Task: estimate the r2SCAN+rVV10 result for a top In atom (originally bonded to 5 O) carrying 3 Cl and 1 py (the surface has 3 H on its O atoms; py = pyridine) on bare bixbyite In₂O₃(111) surface (1.78 nm² surface cell) (remark: a state may be metastable).
Answer: net Bader charge on the In atom 1.77 e, summed ligand Bader charge -1.73 e, Δz of the In atom (positive outward) 2.64 Å, shortest bond distance from the In atom to the surface 2.14 Å and number of bonds still linking the In atom to the surface 1